Simulation summary

crystal; symmetry; case; functional; result
WMoN2; P-3m1; +3% uniaxial strain along [0001]; DFT (PBE); mean transverse strain -0.702 %
Cu₂RhCoAl₄; P4/mmm, tetragonal; -; SevenNet-l3i5 (machine-learned potential); "shear modulus (Hill average) 27.37 GPa; Young's modulus (Hill average) 77.51 GPa; elastic constant C11 159.8 GPa; elastic constant C12 157.7 GPa; elastic constant C13 133.6 GPa; elastic constant C33 222.3 GPa"